Within PBEsol ΔSCF on r2SCAN+rVV10 geometries, a C atom (in C6H16HfN2; bonded to 3 H and C; one of 2 alike) of reacted Hf(NEtMe)4 (split into C6H16HfN2 (on O and Si) and 2 × C3H8N (on Si)) on dried amorphous SiO2 substrate with exposed, strained silicon sites and 1.4 × 10¹⁴ free OH groups per cm² (adsorbed at an areal density of 0.69/nm²) (remark: not checked against measurements; one small patch, and a learned potential made the glass; the surface is metastable, as it has a lower form; other products may be lower) is found to have a C 1s core-level shift vs. C bound to 3 H and another C in gas-phase TEMAH of -0.11 eV.
A C atom (bonded to 3 H and C; one of 2 alike) of intact adsorbed iPrOH on bare monoclinic HfO2(-111) (coverage 0.76 per nm²) was studied in r2SCAN ΔSCF on r2SCAN+rVV10 geometries (remark: not checked against measurements), where its core-level C 1s binding-energy shift (relative to C bonded to 3 H and C in gaseous iPrOH) equals -0.20 eV, its initial-state part of the C 1s shift (relative to C bonded to 3 H and C in gaseous iPrOH) equals 0.84 eV and its final-state (screening) part of the C 1s shift (relative to C bonded to 3 H and C in gaseous iPrOH) equals -1.04 eV.
A C atom (bonded to H, O and 2 C) of intact adsorbed AlMe2(OiPr) on a-Si3N4 surface at coverages of 4.3 nm⁻² for NH2 and 4.3 nm⁻² for NH (adsorbed at an areal density of 0.86/nm²) was studied in r2SCAN ΔSCF on r2SCAN+rVV10 geometries (remark: not checked against measurements; one small patch, and a learned potential made the glass; the surface is metastable, as it has a lower form), where its C 1s core-level shift (CLS) referenced to the C atom with H, O and 2 C neighbors in gas-phase Al(CH3)2(OiPr) equals -1.72 eV, its initial-state part of the C 1s shift (relative to C bonded to H, O and 2 C in gaseous AlMe2(OiPr)) equals -0.78 eV and its final-state (screening) part of the C 1s shift (relative to C bonded to H, O and 2 C in gaseous AlMe2(OiPr)) equals -0.94 eV.
Within r2SCAN ΔSCF on r2SCAN+rVV10 geometries, a C atom (in C4H11OSi; bonded to 2 H, O and C) of reacted SiMe3(OEt) (split into C4H11OSi (on Ru) and CH3 (on Ru)) on bare Ru(0001) (coverage 0.99 per nm²) (remark: not checked against measurements; other products may be lower) is found to have a core-level C 1s binding-energy shift (relative to C bonded to 2 H, O and C in gaseous SiMe3(OEt), after adding the adsorbate-free surface's work function) of -1.27 eV, an initial-state part of the C 1s shift (relative to C bonded to 2 H, O and C in gaseous SiMe3(OEt), after adding the adsorbate-free surface's work function) of 1.43 eV and a final-state (screening) part of the C 1s shift (relative to C bonded to 2 H, O and C in gaseous SiMe3(OEt), after adding the adsorbate-free surface's work function) of -2.70 eV.